compound	space group	functional	electronic DOS in a window of about ±0.2 eV centered on the Fermi energy [states/eV per atom]
ZrRuN	P4/nmm	DFT-r2SCAN	0.620